## tetragonal VO(AsO4) (vanadyl arsenate) (P4/n, No. 85)
r²SCAN+rVV10 results
frequency of the lowest Γ-point optical mode: 101 cm-1
highest phonon frequency at Γ with the non-analytical term correction: 1063 cm-1
smallest principal static dielectric constant: 4.22

## rhombohedral WP2H (R-3m, No. 166)
r²SCAN+rVV10 results
frequency of the lowest Γ-point optical mode: 55 cm-1
highest phonon frequency at Γ with the non-analytical term correction: 2388 cm-1